Calculations on Li2Mo3S4 in P1 with DFT-r2SCAN yield a compression modulus of 74 GPa.
With r²SCAN+rVV10, we obtain for CaPbSe2 in P4/mmm a compression modulus of 54 GPa.